DFT results

AlBCu4Ga2S8 (#5) was studied in HSE06, where its mean distance from Al to its 4 nearest neighbours equals 2.233 Å and its mean distance from B to its 4 nearest neighbours equals 1.963 Å.
Within r2SCAN, Y6Ni6Al2Ga (Immm) is found to have a mean distance from Al to its 4 nearest neighbours of 2.519 Å.
Al5InSSe5 (#8) was studied in r²SCAN+D3(BJ), where its mean distance from Al to its 4 nearest neighbours equals 2.472 Å.
Within r2SCAN, Al3InP2Sb2 (#5) is found to have a mean distance from Al to its 4 nearest neighbours of 2.528 Å.
Within r2SCAN, Al3As3GaIn2P3 (#1) is found to have a mean distance from Al to its 4 nearest neighbours of 2.431 Å.
AlGaInN4Sc (#6) was studied in r2SCAN, where its mean distance from Al to its 4 nearest neighbours equals 1.947 Å and its mean distance from In to its 4 nearest neighbours equals 2.119 Å.
Al3Ca2GaNi4 (#21) was studied in PBEsol, where its mean distance from Al to its 4 nearest neighbours equals 2.424 Å.
Within r2SCAN, Al3O6V (#8) is found to have a mean distance from Al to its 4 nearest neighbours of 1.867 Å and a mean distance from V to its 4 nearest neighbours of 1.917 Å.
Within HSE06, AlAs8Ga3In6P2 (#5) is found to have a mean distance from Al to its 4 nearest neighbours of 2.482 Å and a mean distance from Ga to its 4 nearest neighbours of 2.472 Å.
AlSr2Te4 (#11) was studied in r2SCAN, where its mean distance from Al to its 4 nearest neighbours equals 2.609 Å.
AlAs2Ga3In2P4 (#5) was studied in HSE06, where its mean distance from Al to its 4 nearest neighbours equals 2.394 Å and its mean distance from Ga to its 4 nearest neighbours equals 2.417 Å.
Within HSE06, Al2Ba2CaP4 (#12) is found to have a mean distance from Al to its 4 nearest neighbours of 2.423 Å.
AlBGaInP4 (#6) was studied in HSE06, where its mean distance from Al to its 4 nearest neighbours equals 2.364 Å and its mean distance from Ga to its 4 nearest neighbours equals 2.366 Å.
Within r2SCAN, AlCu4InS6 (#8) is found to have a mean distance from Al to its 4 nearest neighbours of 2.278 Å and a mean distance from In to its 4 nearest neighbours of 2.468 Å.
Within r2SCAN, AlGa3S2Se2Te2 (#1) is found to have a mean distance from Al to its 4 nearest neighbours of 2.400 Å.
Within r2SCAN, AlGa3S2Se4 (#1) is found to have a mean distance from Al to its 4 nearest neighbours of 2.369 Å.